Calculated properties

compound  space group  functional  result
rhombohedral Bi$_{3}$SnTe$_{4}$Y$_{8}$  R$\bar{3}$m  r²SCAN+rVV10  main component V$_{zz}$ of the EFG tensor at Sn 1.29 ×10²¹ V/m²; electric field gradient asymmetry η at the tin nucleus 0.00; main component V$_{zz}$ of the EFG tensor at Bi 3.92 ×10²¹ V/m²; electric field gradient asymmetry η at the bismuth nucleus 0.38; magnitude of the Bi quadrupole coupling constant 40.0 MHz; highest ν$_{NQR}$(Bi) 6.59 MHz
C14H17BF2N4  P-1  r²SCAN+rVV10  main component V$_{zz}$ of the EFG tensor at B -0.33 ×10²¹ V/m²; electric field gradient asymmetry η at the boron nucleus 0.78; magnitude of the B quadrupole coupling constant 0.319 MHz; highest ν$_{NQR}$(B) 0.175 MHz
CaYAu4Zn2  P4/mmm  r2SCAN  main component V$_{zz}$ of the EFG tensor at Ca 0.25 ×10²¹ V/m²; electric field gradient asymmetry η at the calcium nucleus 0.00; magnitude of the Ca quadrupole coupling constant 0.244 MHz; highest ν$_{NQR}$(Ca) 0.052 MHz; main component V$_{zz}$ of the EFG tensor at Y -0.96 ×10²¹ V/m²; electric field gradient asymmetry η at the yttrium nucleus 0.00
hexagonal Nd$_{2}$Tl  P6$_{3}$/mmc  r2SCAN  main component V$_{zz}$ of the EFG tensor at Tl 2.94 ×10²¹ V/m²; electric field gradient asymmetry η at the thallium nucleus 0.00